First-principles data

1. 6.25 cat.% La-doped ZrO2 in the m-phase (P21/c) with 1.56% of its O sites vacant for charge balance and the dopants progressively filling adjoining cation layers perpendicular to the b direction of the ferroelectric cell, stress-free, Zr30La2O63 cell: r2SCAN+rVV10 (remark: not checked against measurements) energy relative to the polar orthorhombic Pca2_1 phase -13.9 meV per formula unit
2. tetragonal P42/nmc HfO2 with Be substituting 6.25% of the cation sites and charge-compensating vacancies on 3.12% of the O sites, stress-free, one quasi-random Hf30Be2O62 cell: r2SCAN (remark: the same calculation in r2SCAN+rVV10 missed its lab check; the tetragonal cell is distorted, and is tetragonal only on average) energy relative to the polar orthorhombic Pca2_1 phase -14.2 meV per formula unit
3. antipolar orthorhombic (Pbca) HfO2 with Gd on 6.25% of the cation sites, Sc on 6.25% of the cation sites and compensating vacancies on 3.12% of the O sites, stress-free, one quasi-random Hf28Gd2Sc2O62 cell: r2SCAN (remark: not checked against measurements) energy relative to the polar orthorhombic Pca2_1 phase -8.3 meV per formula unit
4. non-polar orthorhombic (Pbcn) HfO2 with Te on 3.12% of the cation sites, stress-free, one quasi-random Hf31TeO64 cell: PBEsol (remark: not checked against measurements) energy relative to the polar orthorhombic Pca2_1 phase 63.9 meV per formula unit
5. monoclinic (P21/c) Hf0.5Zr0.5O2 with Bi on 12.5% of the cation sites and compensating vacancies on 3.12% of the O sites, stress-free, one quasi-random Hf14Zr14Bi4O62 cell: PBEsol (remark: not checked against measurements) energy relative to the polar orthorhombic Pca2_1 phase -22.9 meV per formula unit
6. 6.25% Ce-substituted monoclinic HfO2, P21/c, with dopant layers occupying successive neighbouring cation planes perpendicular to c of the polar phase, stress-free, Hf30Ce2O64 cell: HSE06 on r2SCAN+rVV10 geometries (remark: not checked against measurements) energy relative to the polar orthorhombic Pca2_1 phase -53.9 meV per formula unit
7. Sc-Ta co-doped m-Hf0.5Zr0.5O2 (P21/c), 12.5 cat% Sc and 12.5 cat% Ta, stress-free, one quasi-random Hf12Zr12Sc4Ta4O64 cell: r2SCAN+rVV10 (remark: not checked against measurements) energy relative to the polar orthorhombic Pca2_1 phase -40.7 meV per formula unit
8. antipolar orthorhombic (Pbca) Hf0.5Zr0.5O2 with Si on 6.25% of the cation sites and uncompensated vacancies on 3.12% of the O sites, stress-free, one quasi-random Hf15Zr15Si2O62 cell: PBEsol (remark: not checked against measurements; the polar phase is strongly distorted) energy relative to the polar orthorhombic Pca2_1 phase 22.9 meV per formula unit
9. Pbcn-phase HfO2 with Ba substituting 3.12% of the cations, compensated by O vacancies at 1.56% of O sites, stress-free, one quasi-random Hf31BaO63 cell: r2SCAN+rVV10 (remark: not checked against measurements) energy relative to the polar orthorhombic Pca2_1 phase 73.1 meV per formula unit
10. (Al, Ge)-codoped ZrO2 in the antipolar Pbca structure (12.5% and 6.25% cation substitution, respectively, with compensating vacancies at 3.12% of O sites), stress-free, one quasi-random Zr26Al4Ge2O62 cell: HSE06 on r2SCAN+rVV10 geometries (remark: not checked against measurements; the polar phase is strongly distorted) energy relative to the polar orthorhombic Pca2_1 phase -4.2 meV per formula unit
11. tetragonal (P42/nmc) HfO2 with Lu on 6.25% of the cation sites and compensating vacancies on 1.56% of the O sites, stress-free, one quasi-random Hf30Lu2O63 cell: LDA (remark: the same calculation in r2SCAN+rVV10 missed its lab check) energy relative to the polar orthorhombic Pca2_1 phase 31.9 meV per formula unit
12. ZrO2:La,Y (P21/c monoclinic), La on 3.12% and Y on 3.12% of cation sites, compensating vacancies on 1.56% of O sites, stress-free, one quasi-random Zr30LaYO63 cell: PBEsol (remark: not checked against measurements) energy relative to the polar orthorhombic Pca2_1 phase -34.4 meV per formula unit
13. tetragonal P42/nmc ZrO2 co-doped with Al on 3.12% of cation sites and F on 1.56% of anion sites, stress-free, one quasi-random Zr31AlO63F cell: LDA (remark: the same calculation in r2SCAN+rVV10 missed its lab check) energy relative to the polar orthorhombic Pca2_1 phase 0.5 meV per formula unit
14. monoclinic (P21/c) ZrO2 with Y on 12.5% of the cation sites and compensating vacancies on 3.12% of the O sites, with the dopants clustered on neighbouring sites, stress-free, Zr28Y4O62 cell: HSE06 on r2SCAN+rVV10 geometries (remark: not checked against measurements; the polar phase is strongly distorted) energy relative to the polar orthorhombic Pca2_1 phase -45.7 meV per formula unit
15. Pbcn-phase HfO2 with Yb substituting 6.25% of the cations, compensated by O vacancies at 1.56% of O sites, stress-free, one quasi-random Hf30Yb2O63 cell: r2SCAN+rVV10 (remark: not checked against measurements) energy relative to the polar orthorhombic Pca2_1 phase 87.9 meV per formula unit
16. tetragonal (P42/nmc) Hf0.5Zr0.5O2 with Be on 9.38% of the cation sites and compensating vacancies on 4.69% of the O sites, stress-free, one quasi-random Zr15Hf14Be3O61 cell: r2SCAN (remark: the same calculation in r2SCAN+rVV10 missed its lab check) energy relative to the polar orthorhombic Pca2_1 phase -66.3 meV per formula unit
17. Ti-doped Pbcn HfO2 (12.5 cat.% Ti), stress-free, one quasi-random Hf28Ti4O64 cell: LDA (remark: not checked against measurements) energy relative to the polar orthorhombic Pca2_1 phase 82.1 meV per formula unit
18. antipolar orthorhombic Hf0.5Zr0.5O2 (space group Pbca) with substitutional germanium at 6.25% of cation sites and charge-uncompensated vacancies at 3.12% of O sites, stress-free, one quasi-random Hf15Zr15Ge2O62 cell: PBEsol (remark: not checked against measurements) energy relative to the polar orthorhombic Pca2_1 phase -5.2 meV per formula unit
19. monoclinic (P21/c) HfO2 with La on 12.5% of the cation sites and compensating vacancies on 3.12% of the O sites, stress-free, one quasi-random Hf28La4O62 cell: LDA (remark: not checked against measurements) energy relative to the polar orthorhombic Pca2_1 phase -2.9 meV per formula unit
20. Be-doped antipolar orthorhombic Pbca ZrO2 with 9.38% Be on the cation sites and 4.69% charge-compensating O vacancies on the O sites, stress-free, one quasi-random Zr29Be3O61 cell: LDA (remark: not checked against measurements; a more distorted form of the stress-free polar phase is lower) energy relative to the polar orthorhombic Pca2_1 phase -20.3 meV per formula unit
21. nonpolar orthorhombic Pbcn Hf0.5Zr0.5O2 co-doped with 6.25% Y on the cation sublattice and 3.12% F on the anion sublattice, stress-free, one quasi-random Hf15Zr15Y2O62F2 cell: r2SCAN+rVV10 (remark: not checked against measurements) energy relative to the polar orthorhombic Pca2_1 phase 98.1 meV per formula unit
22. monoclinic (P21/c) Hf0.5Zr0.5O2 with In on 12.5% of the cation sites and compensating vacancies on 3.12% of the O sites, stress-free, one quasi-random Hf14Zr14In4O62 cell: HSE06 on r2SCAN+rVV10 geometries (remark: not checked against measurements) energy relative to the polar orthorhombic Pca2_1 phase -60.2 meV per formula unit
23. t-phase (P42/nmc) ZrO2 with Gd and Si dopants on 6.25% and 3.12% of the cation sites and compensating vacancies on 1.56% of the O sublattice, stress-free, one quasi-random Zr29Gd2SiO63 cell: HSE06 on r2SCAN+rVV10 geometries (remark: the same calculation in r2SCAN+rVV10 missed its lab check) energy relative to the polar orthorhombic Pca2_1 phase -27.2 meV per formula unit
24. antipolar orthorhombic (Pbca) HfO2 with Y on 6.25% of the cation sites and Nb on 6.25% of the cation sites, stress-free, one quasi-random Hf28Y2Nb2O64 cell: r2SCAN+rVV10 (remark: not checked against measurements) energy relative to the polar orthorhombic Pca2_1 phase -18.0 meV per formula unit